Calculated properties

- monoclinic Na3NbO4 (space group C2/m, no. 12): DFT-r2SCAN volume 12 Å³ per atom
- tetragonal NOClF4 (space group I4/m, no. 87): r²SCAN+D4 computed least direct gap 2.30 eV
- tetragonal Cu2InAlTe4 (space group I-4, no. 82): DFT-HSE06 computed band gap 1.6 eV
- tetragonal SnF3 (space group I4/mmm, no. 139): r²SCAN with independent particles and HSE06's gap electronic permittivity by independent particles 2.83, spread of the onset of absorption between polarisations 0.19 eV, limiting solar efficiency of a film 500 nm thick 0.0 %, absorption coefficient at 589 nm 0.00 per μm
- orthorhombic Li2BeF4 (space group Cmcm, no. 63): DFT-HSE06 computed least direct gap 10.69 eV
- orthorhombic ordered Zr0.5Ti0.5O2 (space group P2_12_12, no. 18): DFT-r2SCAN static dielectric constant 73; vs measured: Zr0.5Ti0.5O2 (Pbcn): static permittivity 43.1 (ceramic, cation-disordered, at 8.25 GHz)
- monoclinic LaSeBr (space group P2_1/c, no. 14): DFT-HSE06 computed least direct gap 3.25 eV
- monoclinic Si17N21 (space group C2/m, no. 12): DD-r²SCANH excess of the least direct gap over the band gap by DD-r2SCANH 0.48 eV
- orthorhombic Cs2CdGe4 (space group Imm2, no. 44): DFT-HSE06 computed band gap 1.7 eV
- orthorhombic ordered Cs0.5Li0.5I (space group Cmc2_1, no. 36): r²SCAN+rVV10 computed least direct gap 4.57 eV
- tetragonal K2MgCl4 (space group I4/mmm, no. 139), gap: G0W0: the Bethe-Salpeter equation (on r²SCAN's bands) binding energy of the lowest singlet exciton by the Bethe-Salpeter equation 1.118 eV, height of the first bright exciton above the lowest singlet 0.000 meV, separation of the lowest singlet from the first that isn't dark 0.000 meV, total oscillator strength of the first bright exciton 5.82 per nm³, best-polarised oscillator strength of the first bright exciton 8.7 per nm³, height of the lowest singlet exciton above the lowest triplet 181.9 meV
- monoclinic Na2CdSnS4 (space group Pc, no. 7): DFT-r2SCAN magnetic moment 0.0 μB per atom
- monoclinic Li2CoO3 (space group C2/c, no. 15): r²SCAN+U volume 8 Å³ per atom
- tetragonal Li2Zn4O5 (space group I-4, no. 82): DFT-HSE06 volume 11 Å³ per atom
- Bi2SeS2 (space group P-3m1): DFT-r2SCAN formation energy -0.4 eV per atom
- tetragonal Pb2HfTiO6 (space group P4mm, no. 99): r²SCAN, averaged at 300 K mean hole mass 0.61 mₑ